First-principles data

At the HSE06 hybrid DFT level, RuSn4 (Ccce) (remark: doubtful: it includes the strain energy of another functional's geometry) shows a formation energy of -0.1 eV/atom.

According to r²SCAN+D4+SOC, BaSrNCl (R3m) has a formation energy of -1.7 eV/atom.